Simulation summary

Formula  Space group  System  Functional  Remark  Conduction band minimum below the vacuum level [eV]  lab value
Al1 N2 Y1(112̄0) slab  P3m1  6.9 Å film  HSEsol  -  1.71  -
t-zirconia(100) slab  -  7.2 Å film  PBE  -  2.45  ZrO2 (phase not stated): electron affinity = 2.07 eV
WMoSe2Te2  Pm  sheet, 2 layers  optB88-vdW  doubtful  4.03  -
Fe1 Ni1 Si2(001) slab  P2₁  4.5 Å film  PBE  doubtful  4.81  -
Fe1 Rb1 S2(001) slab  C2/c  4.8 Å film  HSE06  doubtful: this k-mesh is coarse for a metal  4.37  -
hafnium titanate (HfTiO₄)  P2/c  (001) slab, 5.1 Å film  PBE  -  3.19  -
Bi1 Sb3 Se3 Te3  -  ultrathin sheet  r2SCAN  -  4.68  -
TiSiC2  P63mc  (10-10) surface, 8.4 Å film  LDA  -  4.57  -
Ge4I5Br3  -  sheet  PBE  doubtful  3.80  -
Al4 As1 P3(010) slab  Cm  5.9 Å film  PW91  -  4.99  -
Al1 Ga1 In1 P3(010) slab  Imm2  6.0 Å film  HSE06@PBE  -  4.65  -
C2 K1 La1 O6(010) slab  Cm  5.2 Å film  PBEsol  -  2.08  -
GeSb2Se2Te2  -  sheet  PBE  doubtful  5.39  -
Bi1 Sb1 Se1 Te2  -  ultrathin sheet  PBEsol  doubtful  4.75  -
R8 Sn  R-3  (11-20) surface, 7.0 Å film, hydrogen-capped  r2SCAN  -  3.88  -
SnSSe  C2/m  sheet, 1 layer  LDA  -  5.51  -